Simulation summary

Compound; Symmetry; Case; Functional; Lattice thermal conductivity [W/(m K)]; Isotopically pure lattice thermal conductivity [W/(m K)]; Lattice thermal conductivity in 100 nm grains [W/(m K)]; Lattice thermal diffusivity [mm²/s]; Isochoric heat capacity [MJ/(m³ K)]; Heat capacity weighted anharmonic linewidth percent of frequency
Ba2InSe5Tm; Cmc21; at a temperature of 600 K; r2SCAN+rVV10; 0.92; 0.93; 0.79; 0.66; 1.40; 3.3